DFT results

- near-interfacial C_i defect in a SiO2/Si3N4 stack, 1.3 Å into the amorphous SiO2 from interface 2, bonded to 1 N + 1 O + 1 Si at charge +2, bonded to 1 O + 2 Si at charge -2: HISS (remark: one site in one model; the defect moves or rebonds away from this site; the same calculation in HSE06 missed its lab check) (0/-1) charge transition level above the VBM of amorphous Si3N4 3.09 eV
- interstitial H near the interface of amorphous Al2O3 on amorphous Si3N4, 4.6 Å into the amorphous Al2O3 from interface 1, bonded to 1 O at charge +1, bonded to 1 Al at charge -1: HSE06 (remark: one site in one model; its depth differs with its charge; this method missed its lab check) (+1/-1) charge transition level above the VBM of amorphous Si3N4 1.27 eV, E_CBM(a-Si3N4) − ε(+1/-1) 3.17 eV, (+1/-1) charge transition level above the VBM of amorphous Al2O3 3.68 eV, E_CBM(a-Al2O3) − ε(+1/-1) 1.76 eV